DFT results

With DFT-LDA, we obtain for Ca8Bi3SbO2 (Amm2) a calculated E_gap of 0.7 eV.
Calculations on Y3In3GaAlN8 (C222) with DFT (PBEsol) yield a calculated E_gap of 0.7 eV.
Calculations on a (10-10)-oriented surface of NiAs-type VP (P63/mmc) (8.0 Å thin film) with DFT (PBE) yield a calculated E_gap of 0.0 eV.
Calculations on Li2AlInSe4 (I-4) with HSE06 hybrid DFT yield a calculated E_gap of 3.2 eV.
With DFT-LDA, we obtain for a (100)-oriented surface of RhNiAs (P4/nmm) (5.3 Å thin film) a calculated E_gap of 0.0 eV.
Calculations on AlIn2GaTe2Se2 (C2) with HSEsol yield a calculated E_gap of 0.0 eV.
With DFT (PBE), we obtain for a (001)-oriented surface of orthorhombic perovskite ScAlO3 (7.5 Å thin film) a calculated E_gap of 3.6 eV.
Measurements on AlSb (F-43m) find a band gap of 1.62 eV (300 K). Calculations on wurtzite AlSb (P63mc) with PBE0@PBE yield a calculated E_gap of 2.2 eV.
With PBE+D3(BJ), we obtain for a sheet of InGa3Se4 (P21/m) (3 layers) a calculated E_gap of 1.1 eV.
Calculations on Ir2PdNiSi4 (Pm) with PW91 yield a calculated E_gap of 0.0 eV.
With PBEsol+D3(BJ), we obtain for a thin (111)-oriented layer of LiZn (thickness ≈ 11 Å) a calculated E_gap of 0.0 eV.
Calculations on the (11-20) surface of GaVC2 (P3m1) (8.4 Å film) with DFT (PBEsol) yield a calculated E_gap of 0.0 eV.